We ran r2SCAN+rVV10 on the reaction [C2H3O2]* + HfI4 → I* + [C2H3O2]HfI3* at a full inhibitor layer of acetic acid (bound by AcOH → C2H3O2* + ½ H2; 6.7 per nm²) on bare Cu(111) surface (A = 1.48 nm² per cell) and found that its Bader charge of the reacting Cu atom at the transition state is 0.11 e, its Bader charge of the reacting O atom at the transition state is -1.25 e, its Bader charge of the reacting Hf atom at the transition state is 2.19 e and its Bader charge of the reacting I atom at the transition state is -0.33 e.